{"formula": "amorphous GeSe2", "case": "reaction Se-Se + HBr → Se-Br + H-Se of one molecule with one Se-Se bond, at one 2.34 Å bond picked as typical, with the attacked Se bonded to 1 Se and 1 Ge, and the leaving Se to 1 Se and 1 Ge at an angle of 102° to the bond", "xc": "r²SCAN on r²SCAN+rVV10 geometries", "remark": "the same calculation in r2SCAN+rVV10 missed its lab check on reaction energies; a learned potential made the glass; the attacked bond doesn't fully break", "reaction energy (from the free gas and the empty glass, negative if favourable) [eV]": 0.63}
{"formula": "wurtzite-structured AlN(0001) thin film with ruthenium (0001) top and bottom electrodes shorted together", "case": "8 cation planes thick, hcp Ru strained to fit the film, abrupt single-domain model, with 2/3 N added for each outermost cation at its top interface, polarized away from the top interface, at the interface that the polarization points toward", "xc": "r²SCAN+rVV10", "remark": "not checked against measurements", "areal density of contacts from the film's Al to the electrode's Ru [per nm²]": 24.0, "shortest length of contacts from the film's Al to the electrode's Ru [Å]": 2.58, "mean length of contacts from the film's Al to the electrode's Ru [Å]": 2.83}
{"formula": "hexagonal 4H-SiC(11-20), initially bare, with I adsorbed at 7.5 per nm²", "case": "reaction 1/2 I2(g) → I(surface), simulation cell with a 1.07 nm² cross-section parallel to the surface", "xc": "rev-vdW-DF2//r²SCAN+rVV10", "remark": "r2SCAN+rVV10 missed its lab check on metals", "mean reaction energy (from zero up to this coverage) [eV]": -1.12, "mean reaction energy (from 3.7 per nm² up to this coverage) [eV]": -0.75}
{"formula": "amorphous Ga-Zn-O with Ga:Zn = 1:1", "case": "O atom (bonded to 2 Ga and 1 Zn at 1.84 to 1.99 Å) (the lower in coupling of 2 such), quenched sample no. 6, free of defects", "xc": "LAK on r²SCAN geometries", "remark": "such values missed their lab check; a learned potential made the glass", "quadrupole coupling C_Q of ¹⁷O [MHz]": 4.71}
{"formula": "SiH3Cl* dissociation to SiH3* + Cl* on the (10-12) face of Si-terminated TaSi2 carrying 3.9 N(CH3)2 per nm²", "case": "1.53 nm² of surface per periodic cell", "xc": "harmonic transition-state theory on RPBE//rev-vdW-DF2", "remark": "the layer rearranges into a higher form than its reference, and a lower one may exist", "log10 of the reaction probability per collision from the gas (300 °C, if the layer doesn't block it)": -24.0}
{"formula": "Co interstitial in a-Ta2O5", "case": "q = +2, cell-to-cell mean", "xc": "r2SCAN", "remark": "not checked against measurements; a learned potential made the glass", "barrier to migrate 10 Å from its lowest site [eV]": 1.42}
{"formula": "amorphous In-Ga-O with In:Ga = 1:1", "case": "O atom (bonded to 3 Ga; 2.60 Å from the defect) at interstitial H (charge -1; as a hydroxyl; nearest metals Ga at 2.3 Å, In at 2.6 Å, In at 2.7 Å, Ga at 2.7 Å and Ga at 2.7 Å)", "xc": "r2SCAN", "remark": "such values missed their lab check; a learned potential made the glass; metals trap two of the electrons, and in HSE06 such forms are almost never as stable as charge +1; includes a lasting rearrangement of the glass", "quadrupole coupling C_Q of ¹⁷O [MHz]": 3.86, "field-gradient asymmetry η": 0.57}
{"formula": "saturated AlN(10-10) with one Al–NH2 bond per topmost Al and one N–H bond per topmost N", "case": "band of the bend of NH bonded to three Al (the 3rd highest in wavenumber of 3 such; 2 modes per cell) at the reacting site after the step N-H* + N-Hf(NH2)3* → (N)2Hf(NH2)2* + NH3 (earlier: HfCl4 binds at N-H and loses Cl as HCl, then NH3 replaces the grafted group's Cl with NH2, releasing HCl (three times)), cell covering 0.9 square nanometres", "xc": "r²SCAN+rVV10", "remark": "the product may have lower forms", "harmonic wavenumber of the band's lowest mode [cm-1]": 921, "harmonic wavenumber of the band's highest mode [cm-1]": 946, "harmonic wavenumber (as seen by a field normal to the surface) [cm-1]": 922, "harmonic wavenumber (as seen by a field parallel to the surface) [cm-1]": 928}
{"formula": "AlH(CH3) adsorbed on Al-terminated γ-TiAl(110) precovered with 19.0 Ti per nm²", "case": "1.37 nm² of surface per periodic cell", "xc": "rev-vdW-DF2", "remark": "the surface itself rearranges; the layer rearranges into a lower form than its reference; an adsorbed state may be short-lived", "shortest bond from adsorbate Al to surface Ti [Å]": 2.67, "shortest bond from adsorbate C to surface Ti [Å]": 2.46, "shortest bond from adsorbate H to surface Ti [Å]": 1.94, "Al-C bond length within the adsorbate [Å]": 2.17, "longest C-H bond length within the adsorbate [Å]": 1.13, "Al-H bond length within the adsorbate [Å]": 1.96}
{"formula": "reaction Ru(dmbd)(CO)3(g) + 3 CH3OH(g) → Ru(s) + dmbd(g) + 6 HCHO(g)", "case": "dmbd: 2,3-dimethylbutadiene", "xc": "CCSD(T) with measured sublimation enthalpies", "reaction enthalpy at 298 K [eV]": 4.80}
{"formula": "reaction Ru(C6H6)(chd)* → Ru(chd)* + C6H6* on Al-terminated RuAl(100) precovered with 4.3 C2H5 per nm²", "case": "1.61 nm² cell, chd: 1,3-cyclohexadiene", "xc": "harmonic transition-state theory on RPBE//rev-vdW-DF2", "remark": "the barrier may be too high, as the path starts above the reactants' lowest state; the saddle has no imaginary mode on a rigid slab; may be too fast, as any rise to the separated fragments isn't counted; the reactant is unbound in this method, so this means little", "log10 of the forward rate constant in s⁻¹ (200 °C)": -18.0, "log10 of the forward rate constant in s⁻¹ (300 °C)": -12.8, "log10 of the forward rate constant in s⁻¹ (400 °C)": -9.2}
{"formula": "gas-phase ion-pair formation e⁻ + Hf(NiPr2)(OMe)3 → Hf(NiPr2)(OMe)2⁺ (rearranged) + OCH3⁻ + e⁻", "xc": "PBE0-D3(BJ)//ωB97X-D3(BJ)", "remark": "not checked against measurements", "thermochemical threshold energy at 0 K [eV]": 8.81}
{"formula": "H-elimination step Mo((CH3)3CN)2(N(CH3)2)2* → Mo((CH3)3CN)2(CH3NCH2)(N(CH3)2)* + H* on an Mo(110) surface carrying 24.0 B atoms nm⁻²", "case": "1.75 nm² of surface per periodic cell", "xc": "r²SCAN+rVV10//rev-vdW-DF2", "remark": "the same calculation in rev-vdW-DF2 missed its lab check on clean surfaces' barriers; the search may have missed a lower arrangement of the layer; the clean surface's cell may differ in width", "energy of the transition state less that on the clean surface, both relative to the gas [eV]": 1.34}
{"formula": "Ge–N bond scission by HF(aq) in the GeF3-NHGe(OH)3 cluster model of an oxidized Ge nitride surface", "case": "extra explicit waters: 3, etchant: 1 M, mechanism: associative", "xc": "r²SCAN-D4/SMD//B3LYP-D4", "remark": "this method missed its lab check; in ωB97M-V/SMD it lies below a neighboring minimum, so is no barrier from that side", "Gibbs energy of the second transition state relative to the separated reactants (H transfer, 25 °C) [kJ/mol]": -9.5, "Gibbs energy of the third transition state relative to the separated reactants (2 H transfers, 25 °C) [kJ/mol]": -10.9}
{"formula": "Ge,Ti-codoped polar orthorhombic Hf0.5Zr0.5O2 (Pca2₁) with 3.12% Ge and 3.12% Ti on the cation sites", "case": "stress-free, one Hf15Zr15GeTiO64 SQS, homogeneous ferroelectric reversal along the tetragonal-mediated path", "xc": "r²SCAN+rVV10", "volume per cation site (at the transition state) [Å³]": 33.52, "calculated band gap (at the transition state) [eV]": 3.60}
{"formula": "aqueous cleavage of the Si-O bond of Si(OH)3-OSO2OH (a cluster model of SiO2 in sulfuric acid) by HO2⁻ (keeping its O-O bond)", "case": "extra explicit waters: 3, etchant: 1 M, mechanism: associative", "xc": "ωB97M-V/SMD//B3LYP-D4", "remark": "this method missed its lab check", "gas-phase electronic part of the Gibbs energy barrier at 25 °C [kJ/mol]": 93.5, "continuum solvation part of the Gibbs energy barrier at 25 °C [kJ/mol]": -50.1, "zero-point part of the Gibbs energy barrier at 25 °C [kJ/mol]": -2.4, "thermal enthalpy part of the Gibbs energy barrier at 25 °C [kJ/mol]": -4.0, "entropic (-TΔS) part of the Gibbs energy barrier at 25 °C [kJ/mol]": 9.9}